Simulation summary

[r2SCAN] KAuSn3 (I4mm): bare plasma frequency ωpl = 4.77 eV, Fermi velocity vF (rms) = 7.68 ×10⁵ m/s, bulk resistivity × electron mean free path = 18.3 ×10⁻¹⁶ Ω m², plasma frequency along the direction where it is lowest = 3.14 eV, maximum plasma frequency = 5.41 eV, figure of merit ρλ along the optimal transport axis = 14.8 ×10⁻¹⁶ Ω m²
[r2SCAN+U+rVV10] KMnVBr6 (C2/c, monoclinic): ΔHf = -1.31 eV per atom
[r2SCAN] RaAgF6 (R-3m): minimum silver–fluorine bond distance d_min = 1.98 angstrom, minimum radium–fluorine bond distance d_min = 2.87 angstrom
[r2SCAN] La7Ni3 (P63mc): mean Bader atomic volume of lanthanum = 29.7 Å³, mean Bader atomic volume of nickel = 25.5 Å³